Computed values

We ran DFT-HSE06 on the C_O–La_Hf center in monoclinic HfO2 (P2_1/c, no. 14) (in its lowest form at each charge) (remark: the supercell may bias an open shell's anisotropy; not checked against measurements) and found that its E_f(strained) − E_f(unstrained) for q = -2 at E_F = E_VBM, hydrostatic ΔV/V_0 = -1.5% is 413 meV, its E_f(strained) − E_f(unstrained) for q = -2 at E_F = E_VBM, hydrostatic ΔV/V_0 = +1.5% is -400 meV, its formation energy at -2% (001) biaxial strain relative to the unstrained crystal, charge state -2, Fermi level at the valence band maximum is 863 meV, its formation energy at +2% (001) biaxial strain relative to the unstrained crystal, charge state -2, Fermi level at the valence band maximum is -804 meV, its strain-induced shift in formation energy for charge state q = -2 with E_F at the valence band maximum, uniaxial stress along [100], ε = -1% is 184 meV and its strain-induced shift in formation energy for charge state q = -2 with E_F at the valence band maximum, uniaxial stress along [100], ε = +1% is -189 meV.